r2SCAN+rVV10 gives a free-standing TiO2(100) thin film (rutile, P42/mnm, 6 cation layers) (2×2 in-plane cell, 2 excess O bonded as peroxide on each of the two surfaces per 54 Å²) (remark: not checked against measurements) a surface stress along the 5.90 Å cell edge (tensile positive) of 2.72 N/m, a surface stress perpendicular to the 5.90 Å cell edge (tensile positive) of -0.25 N/m and a shear surface stress abs(f_12) (axis 1 along the 5.90 Å lattice vector) of 0.00 N/m.